DFT results

Sr2TiSnO6 (Fm-3m), ε_biax = +0.5% in the (110) plane by DFT-PBE => E(ε) − E(0) 0.522 meV/atom, avg. in-plane stress (+ = tension) 1.520 GPa
Ba2PbTi3O9 (P4/mmm), at 5 GPa by LAK => CBM effective mass 0.69 m_e
K2LaNdO4 (I-4m2) by DFT-PBEsol => highest spin moment of any atom 2.824 μB
Cd2AsBr (P3m1), cell parameters taken from Cd2AsI by PBE+D3(BJ) (remark: doubtful) => elastic tensor component C11 39.18 GPa, elastic tensor component C12 38.76 GPa, elastic tensor component C13 1.35 GPa, elastic tensor component C33 7.69 GPa, elastic tensor component C44 2.74 GPa
WAs (I41md) by DFT-PBEsol => cell volume per atom 16.0 Å³ per atom
MoSSe, sheet by DFT-PBE (remark: doubtful) => ionization potential 5.29 eV
ZnCdO2 (P4/mmm) by DFT (LDA) => electronic density of states near the Fermi level (within about 0.2 eV) 0.109 states/eV per atom
WMo3S12 (Pm) by rVV10 => mean distance between the S site and its first-shell neighbors 2.290 Å
Mg3CdO4 (Pm-3m) by AM05 => cell volume per atom 10.7 Å³ per atom
CrCl3, sheet by SevenNet-l3i5 (machine-learned potential) (remark: without LO-TO splitting) => highest phonon wavenumber at q = 0 (without LO–TO splitting) 378 1/cm
Mn5SbO12 (C2/m), ε_biax = +1.2% in the (001) plane by PBE+D3(BJ) => magnetic moment 0.78 μ_B/atom
K2NaCl3 (I4/mmm), -3% biaxial strain in the (001) plane by GW (G₀W₀@PBE) => theoretical E_gap 7.84 eV
In2AlAs3 (P3m1) by PET-OMat-S (machine-learned potential) => cell volume per atom 27.5 Å³ per atom
Si2GeO6 (C2), ε_biax = +0.75% in the (001) plane by DFT-PBEsol => E(ε) − E(0) 0.207 meV/atom, avg. in-plane stress (+ = tension) 0.582 GPa
CeLaSb2Te2 (P4mm) by PET-OMat-S (machine-learned potential) (remark: without LO-TO splitting) => highest phonon wavenumber at q = 0 (without LO–TO splitting) 132 1/cm
NaVP2S7 (C2) by PET-OMat-S (machine-learned potential) => ΔHf -0.53 eV atom⁻¹